Computed values

We ran r2SCAN, with a whole hole on hexagonal Cr3AlC2 (P63/mmc) (element: C, hole: whole) (remark: may be 1 to 2 eV off in a magnet with no gap) and found that its first inflection point of the C K-edge with a full core hole is 282.2 eV, its C K-edge first-peak energy with a full core hole is 285.3 eV and its position of the most intense feature in the carbon K-edge spectrum calculated with a full 1s hole is 285.3 eV.